crystal & symmetry & system & theory & remark & result \\
\hline
Sc$_{2}$InAl & P4/mmm & - & r²SCAN & - & volume per atom 20.8 Å3/atom \\
YS$_{2}$ & C2/m & - & HSE & - & aa component of the lattice thermal conductivity tensor at 300 K (phonon Boltzmann equation, DFT-HSE06) 9.33 W m-1 K-1; lattice thermal conductivity along the b axis at 300 K from the Boltzmann transport equation with HSE06 7.48 W m-1 K-1; lattice thermal conductivity along the c axis at 300 K (BTE, HSE06) 8.01 W m-1 K-1; κ-weighted median phonon MFP (HSE06, BTE, 300 K) 35.0 nm; HSE06-BTE average κ$_{lat}$ at 300 K with no isotope scattering 8.29 W m-1 K-1; fractional four-phonon scattering rate Γ$_{4}$/Γ$_{tot}$ of heat-carrying phonons at 300 K from the HSE06 Boltzmann transport equation (BTE) 4.0 % \\
ZnO & F$\bar{4}$3m & - & r2SCAN+rVV10 & - & frequency of the softest optical mode at the Brillouin-zone center 398 1/cm; highest zone-centre phonon wavenumber with the longitudinal-optical (LO) correction 566 1/cm \\
Ni$_{2}$GaAl$_{2}$ & P$\bar{3}$m1 & (11$\bar{2}$0) surface plane, spin polarisation off & r²SCAN & - & work function Φ 4.83 eV \\
ZrGe2O6 & Pbcn & - & r²SCAN & - & E$_{form}$ -2.44 eV per atom \\
Pb2SnO4 & P42/mbc & - & r2SCAN+rVV10 & - & total (electronic + ionic) dielectric constant 13.0 \\
Heusler LiNi2Ge & Fm-3m & - & r²SCAN & - & G 46 GPa; tensile modulus 124 GPa \\
Sr$_{2}$CaP$_{2}$ & Cmc2$_{1}$ & - & perturbation theory (r2SCAN) & - & electronic dielectric constant supplied to AMSET 6.4 \\
Cr$_{6}$O$_{11}$ & P$\bar{1}$ & element: O & r2SCAN, harmonic & - & r2SCAN frequency of the lowest optical mode at Γ (negative values denote imaginary frequencies) 141 1/cm; r2SCAN maximum zone-center phonon frequency without the nonanalytic correction 661 1/cm; lowest cell-doubling phonon frequency (r2SCAN, negative if imaginary) 75 1/cm; max. imag. phonon freq. (r2SCAN, listed as negative, 0 if none) 0 1/cm; highest lattice vibrational frequency from the r2SCAN meta-GGA 667 1/cm; average phonon frequency ⟨ω⟩ calculated with r2SCAN 413 1/cm \\
FeZrSbO$_{6}$ & P312 & (10$\bar{1}$1) surface plane & r²SCAN & may be polar & specific surface energy 1.26 J/m² \\
Li$_{3}$SbO$_{4}$ & I$\bar{4}$3m & - & DD-RSH-CAM with spin-orbit coupling & - & offset of the lowest direct gap above the band gap calculated with DD-RSH-CAM 0.04 eV \\
Ti$_{2}$V$_{2}$O$_{7}$ & C2/m & - & r2SCAN+U & - & net spin moment 0.00 Bohr magnetons per atom \\